DFT (LDA) run on cubic Rb [Im-3m, No. 229] finished: DOS near E_F (about ±0.2 eV) = 0.892 states/eV per atom, average electron speed at the Fermi level = 7.024 10⁵ m/s
DFT-PBE run on monoclinic ordered W0.5Mo0.5 [P21/m, No. 11], at the lattice parameters of TiMo finished: DOS near E_F (about ±0.2 eV) = 0.530 states/eV per atom, average electron speed at the Fermi level = 7.266 10⁵ m/s
LDA (VWN) run on MoSi2-type Ti2Pd finished: DOS near E_F (about ±0.2 eV) = 0.631 states/eV per atom, average electron speed at the Fermi level = 4.174 10⁵ m/s
DFT-r2SCAN run on tetragonal TiMoAl2 [I4/mmm, No. 139] finished: DOS near E_F (about ±0.2 eV) = 0.531 states/eV per atom, average electron speed at the Fermi level = 4.921 10⁵ m/s, polarization-averaged intraband plasma energy = 5.005 eV, ħω_p,ab = 4.435 eV, unscreened plasma frequency along c = 5.984 eV, ρ × λ (directional average) = 10.94 10⁻¹⁶ Ω m²
DFT-PBE run on α-TiPt, at the lattice parameters of MoPt finished: DOS near E_F (about ±0.2 eV) = 0.982 states/eV per atom, average electron speed at the Fermi level = 3.317 10⁵ m/s
DFT-PBEsol run on CsCl-type MgRh [Pm-3m, No. 221] (remark: doubtful) finished: DOS near E_F (about ±0.2 eV) = 0.631 states/eV per atom, average electron speed at the Fermi level = 5.821 10⁵ m/s
DFT (LDA) run on LuAl2 [Fd-3m], on the lattice of LaAl2 finished: DOS near E_F (about ±0.2 eV) = 0.622 states/eV per atom
WC run on D022 TiAl3 [I4/mmm] finished: DOS near E_F (about ±0.2 eV) = 0.432 states/eV per atom, average electron speed at the Fermi level = 4.631 10⁵ m/s
DFT-r2SCAN run on rhombohedral ordered InP0.5As0.5 [R-3m, No. 166] finished: DOS near E_F (about ±0.2 eV) = 0.512 states/eV per atom, average electron speed at the Fermi level = 6.828 10⁵ m/s, VRH shear modulus G = 35.95 GPa, Hill-averaged Young's modulus = 93.49 GPa, single-crystal elastic constant C11 = 123.9 GPa, single-crystal elastic constant C12 = 52.43 GPa
DFT-PBEsol run on orthorhombic MoB [Cmcm, No. 63], at the lattice parameters of NbB finished: DOS near E_F (about ±0.2 eV) = 0.527 states/eV per atom, average electron speed at the Fermi level = 5.091 10⁵ m/s, polarization-averaged intraband plasma energy = 6.162 eV, ρ × λ (directional average) = 7.569 10⁻¹⁶ Ω m²
DFT (LDA) run on trigonal Ta2VCN2 [P3m1, No. 156], at the lattice parameters of Ta2NbCN2 finished: DOS near E_F (about ±0.2 eV) = 0.532 states/eV per atom
DFT-PBEsol run on NbP [P-6m2] finished: DOS near E_F (about ±0.2 eV) = 0.288 states/eV per atom, average electron speed at the Fermi level = 3.077 10⁵ m/s, VRH shear modulus G = 120.5 GPa, Hill-averaged Young's modulus = 301.0 GPa, single-crystal elastic constant C11 = 280.0 GPa, single-crystal elastic constant C12 = 120.3 GPa